DFT results

Formula, Space group, Functional, Result
NaIO2F2, "Cmcm, no. 63", r²SCAN, electron mass parallel to the a-axis 0.94 m_e; m_e* along c 2.3 m_e
C9H11N3O4, P21, r²SCAN+rVV10, electron mass parallel to the a-axis 3.1 m_e; electron m* (∥ b) 17 m_e; effective electron mass along c* 43 m_e
silver iridium fluoride AgIrF5, "C2/c, no. 15", r²SCAN, effective mass of electrons at an angle of 10° to the normal of the (100) plane 49 m_e
Sn2SeS3, Cm, r²SCAN+rVV10, electron effective mass in a direction tilted 13 degrees from the c axis 0.36 m_e; electron m* (∥ b) 0.40 m_e; effective mass of electrons at an angle of 13° to the normal of the (100) plane 1.2 m_e
SbO3H, "Fdd2, no. 43", r²SCAN, electron mass parallel to the a-axis 0.30 m_e; electron m* (∥ b) 0.34 m_e; m_e* along c 0.35 m_e
Tl6PoO6, "R-3, no. 148", r²SCAN, electron mass m* in the basal (ab) plane 0.81 m_e; m_e* along c 1.3 m_e
barium silver tin fluoride BaAg2SnF8, "P2/m, no. 10", r²SCAN, electron effective mass m_e* at 6° from the (001) normal 0.53 m_e; electron m* (∥ b) 0.55 m_e; electron mass 6° off the a-axis 0.61 m_e
magnesium nickel vanadium oxide Mg14NiVO16, "P4/mmm, no. 123", r²SCAN+U, m_e* along c 45 m_e
C17H18O4S, "P21, no. 4", r²SCAN+rVV10, electron mass parallel to the a-axis 4.5 m_e; electron m* (∥ b) 8.5 m_e
potassium silver magnesium bromide KAgMgBr4, "P21/m, no. 11", r²SCAN+rVV10, electron effective mass m_e* at 9° from the (001) normal 0.39 m_e; m_e* perpendicular to that axis 0.35 m_e
gadolinium vanadium oxide GdV2O4, "C2, no. 5", r²SCAN+U, electron mass parallel to the a-axis 4.7 m_e; electron m* (∥ b) 7.8 m_e; effective electron mass along c* 28 m_e
PtSnSe4, C2/m, r²SCAN+rVV10, electron m* (∥ b) 0.36 m_e; electron mass 18° off the a-axis 0.50 m_e; electron effective mass m_e* at 18° from the (001) normal 1.2 m_e
potassium thulium selenide KTmSe2, "R-3m, no. 166", r²SCAN+rVV10, electron mass m* in the basal (ab) plane 0.44 m_e; m_e* along c 0.70 m_e
potassium barium palladium fluoride KBaPdF6, "Cm, no. 8", r²SCAN, electron m* (∥ b) 2.0 m_e; electron mass parallel to the a-axis 12 m_e
gallium vanadium molybdenum sulfide Ga3V8Mo4S24, "P1, no. 1", r²SCAN, electron effective mass at 14° from [1−10] 20 m_e; electron effective mass m_e* at 14° from the (001) normal 26 m_e
Ga(PHS3)(SH), P1, r²SCAN+rVV10, electron effective mass at 7° from [1−10] 1.7 m_e; electron effective mass at 16° from [11−1] 2.3 m_e; electron effective mass at 22° from [101] 6.1 m_e
K3B12H12Br, "R-3m, no. 166", r²SCAN, electron mass m* in the basal (ab) plane 0.43 m_e; m_e* along c 0.50 m_e
rubidium potassium ruthenium oxide Rb3KRu2O8, "P-3m1, no. 164", r²SCAN, electron mass m* in the basal (ab) plane 8.4 m_e; m_e* along c 25 m_e
calcium silver phosphide CaAgP, "P4/nmm, no. 129", r²SCAN, electron mass m* in the basal (ab) plane 0.68 m_e; m_e* along c 0.58 m_e
BiK3P2S8, "P212121, no. 19", r²SCAN+rVV10, electron mass parallel to the a-axis 0.94 m_e; m_e* along c 2.0 m_e; electron m* (∥ b) 3.2 m_e
barium zirconium tungsten oxide BaZrWO6, "P-31c, no. 163", r²SCAN, electron mass m* in the basal (ab) plane 3.5 m_e; m_e* along c 3.2 m_e
barium erbium bismuth oxide Ba2ErBiO6, "C2/m, no. 12", r²SCAN, electron m* (∥ b) 0.44 m_e; electron effective mass in a direction tilted 3 degrees from the c axis 0.46 m_e; effective mass of electrons at an angle of 3° to the normal of the (100) plane 0.49 m_e
manganese indium zirconium selenide MnIn2Zr2Se6, "C2/m, no. 12", r²SCAN+rVV10, electron mass 2° off the a-axis 0.41 m_e; electron m* (∥ b) 1.5 m_e; electron effective mass m_e* at 2° from the (001) normal 2.3 m_e
rubidium potassium chromium fluoride Rb2KCrF6, "I4/m, no. 87", r²SCAN+U, electron mass m* in the basal (ab) plane 18 m_e; m_e* along c 4.0 m_e